Calculations on MgMo3B8 (space group C2/m) with r2SCAN meta-GGA yield a bulk modulus of 264 GPa.